compound & system & theory & remark & decadic logarithm of the forward rate constant in 1/s, corrected for zero-point energy, at 125 °C & decadic logarithm of the forward rate constant in 1/s, corrected for zero-point energy, at 400 °C & log10 of the backward rate constant in s⁻¹, including ZPE correction, at 125 °C & log10 of the backward rate constant in s⁻¹, including ZPE correction, at 400 °C \\
\hline
a Si dangling bond (backed by three Si) near the interface of HfO2 on Si(001) & 0.7 Å into the Si from interface 2, the lower (001) face of Si against HfO2, total charge 0, reaction: Si• + H2 → Si-H + H & HISS + transition-state theory with a kT/h prefactor & one path at one site in one model; the bonds that change differ from those named; the released atom ends up bonded, not free; the same calculation in HSE06 missed its lab check & 3.2 & 7.4 & 3.2 & 7.4 \\
an N dangling bond (backed by two Si and one Ga) near the interface of Si3N4 on the polar faces of Al0.25Ga0.75N & 1.1 Å into the amorphous Si3N4 from interface 1, the metal face, (0001), of Al0.25Ga0.75N against Si3N4, total charge 0, reaction: N• + H2 → N-H + H & HSE06 + transition-state theory with a kT/h prefactor & one path at one site in one model; the released atom ends up bonded, not free; not checked against measurements & 11.0 & 12.0 & -12.5 & -1.9 \\